{"compound": "ilmenite-type ZnTiO3", "space_group": "R-3", "system": "+2.4% uniaxial strain along [11-20]", "method": "rigid-ion Morse (force field)", "E_strain [meV/atom]": 4.497, "axial stress under uniaxial loading (tensile positive) [GPa]": 5.771}
{"compound": "tetragonal InGaAl₂P₄", "space_group": "P4̄2m", "system": "uniaxial [001] strain of -1.2%", "method": "PET-OMAD-S (machine-learned potential)", "E_strain [meV/atom]": 0.589, "axial stress under uniaxial loading (tensile positive) [GPa]": -0.754}